Computed values

At the r2SCAN meta-GGA level, Al4ZnCu [I41/amd, #141] shows a plasma frequency of 6.47 eV, a square root of the mean-square Fermi velocity of 10.2 ×10⁵ m/s, a ρλ of 13.2 ×10⁻¹⁶ Ω m², a lowest plasma frequency ωp of 6.45 eV, a plasma frequency along the direction where it is highest of 6.48 eV and a ρ0λ along the best axis of 12.7 ×10⁻¹⁶ Ω m².

According to r2SCAN meta-GGA, Rh5Gd2B4 [Fmmm, #69] has a plasma frequency of 2.86 eV, a square root of the mean-square Fermi velocity of 3.93 ×10⁵ m/s, a ρλ of 25.7 ×10⁻¹⁶ Ω m², a lowest plasma frequency ωp of 2.43 eV, a plasma frequency along the direction where it is highest of 3.54 eV and a ρ0λ along the best axis of 17.6 ×10⁻¹⁶ Ω m².